Computed values

We ran r2SCAN on In2Ag6Ca3Sr [Pm, monoclinic] and found that its average distance from Sr to its 16 nearest neighbors is 3.562 Å and its average distance from Ca to its 16 nearest neighbors is 3.522 Å.